{"formula": "2H-MoTe2", "sg": "P63/mmc", "case": "Sr on Mo's site", "xc": "r2SCAN+rVV10 with HSE06 band edges", "max. stable charge state q [e]": 0.00, "lowest charge state that is stable [e]": -2}